Calculated properties

PBE run on ordered KTa0.5Nb0.5S3 (space group Fm-3m, no. 225) finished: energy relative to the Pmm2 structure = 19.94 meV/atom
PBE run on Ta2O5 (space group I4/mmm, no. 139) finished: energy relative to the Pmm2 structure = 66.11 meV/atom
PBE run on ordered SnS0.5Se0.5 (space group R-3m, no. 166) finished: energy relative to the Pmm2 structure = -5.34 meV/atom
LDA run on Ba2SnTiO6 (space group P4mm, no. 99) (remark: doubtful: it includes the strain energy of another functional's geometry) finished: energy relative to the Pmm2 structure = -7.21 meV/atom
revPBE run on ordered PbZr0.5Ti0.5O3 (space group P4mm, no. 99) (remark: doubtful: it includes the strain energy of another functional's geometry) finished: energy relative to the Pmm2 structure = -6.88 meV/atom
r2SCAN run on ordered BaZr0.5Ti0.5O3 (space group Pmm2, no. 25), initial structure: Pm (remark: doubtful: it includes the strain energy of another functional's geometry) finished: energy relative to the Pmm2 structure = -0.03 meV/atom
r²SCAN+rVV10 run on Sr2ZrTiO6 (space group I4/m) (remark: doubtful: it includes the strain energy of another functional's geometry) finished: energy relative to the Pmm2 structure = -33.43 meV/atom
rigid-ion Morse (force field) run on ordered Ba0.5Sr0.5ZrO3 (space group Cmmm, no. 65) (remark: doubtful) finished: energy relative to the Pmm2 structure = 0.29 meV/atom
RPBE run on Ta2S5 (space group I4/mmm, no. 139) (remark: doubtful: it includes the strain energy of another functional's geometry) finished: energy relative to the Pmm2 structure = 28.73 meV/atom